First-principles data

GGA-PBEsol predicts that ordered Mg0.375Cd0.625Te (Pm, No. 6) (remark: doubtful: it includes the strain energy of another functional's geometry) has an energy relative to the Amm2 order with 54% unlike pairs of -0.337 meV/atom.